First-principles data

* hcp metallic lead: LDA density of states within about 0.2 eV of the Fermi energy 0.518 states/eV per atom, average v<sub>F</sub> 12.29 10⁵ m/s
* CuLuO<sub>2</sub> [P6<sub>3</sub>/mmc]: r2SCAN mean κ<sub>lat</sub> (T = 300 K) 19.69 W/(m·K), κ<sub>L</sub> (⊥ c, 300 K) 18.84 W/(m·K), mean κ<sub>lat</sub> of the monoisotopic crystal at T = 300 K 19.90 W/(m·K)